First-principles data

AuGaTi$_6$ (space group #200) | r2SCAN (remark: the magnetic order is undecided) | largest local moment: 0.36 μB | magnetization: 0.00 T | abs((N_↑ − N_↓)/(N_↑ + N_↓)) at E$_F$: 0.00 % | energy of the lowest non-ferromagnetic order relative to the ferromagnetic state: -2 meV per magnetic atom
IrNi$_4$Zr (space group #216) | r2SCAN | largest local moment: 0.44 μB | magnetization: 0.26 T | abs((N_↑ − N_↓)/(N_↑ + N_↓)) at E$_F$: 33 % | energy of the lowest non-ferromagnetic order relative to the ferromagnetic state: 17 meV per magnetic atom
Be$_2$GaRu$_2$ (space group #127) | r2SCAN | largest local moment: 0.36 μB | magnetization: 0.00 T | abs((N_↑ − N_↓)/(N_↑ + N_↓)) at E$_F$: 0.00 % | energy of the lowest non-ferromagnetic order relative to the ferromagnetic state: -9 meV per magnetic atom
InMnPt$_5$ (space group #123) | r2SCAN | largest local moment: 4.04 μB | magnetization: 0.43 T | abs((N_↑ − N_↓)/(N_↑ + N_↓)) at E$_F$: 10 % | energy of the lowest non-ferromagnetic order relative to the ferromagnetic state: 5 meV per magnetic atom
Ga$_3$N$_{20}$NiO$_{56}$ (space group #1) | r2SCAN+rVV10 (remark: the magnetic order is undecided) | largest local moment: 1.89 μB | magnetization: 0.04 T | energy of the lowest non-ferromagnetic order relative to the ferromagnetic state: 0.0 meV per magnetic atom
In$_2$OY$_6$ (space group #164) | r2SCAN | largest local moment: 0.17 μB | magnetization: 0.18 T | abs((N_↑ − N_↓)/(N_↑ + N_↓)) at E$_F$: 36 %
Ca$_3$CuSr (space group #11) | r2SCAN | largest local moment: 0.06 μB | magnetization: 0.00 T | abs((N_↑ − N_↓)/(N_↑ + N_↓)) at E$_F$: 0.00 %
Ni$_3$Se$_8$ (space group #148) | OFR2 | largest local moment: 0.57 μB | magnetization: 0.04 T | abs((N_↑ − N_↓)/(N_↑ + N_↓)) at E$_F$: 28 % | energy of the lowest non-ferromagnetic order relative to the ferromagnetic state: -13 meV per magnetic atom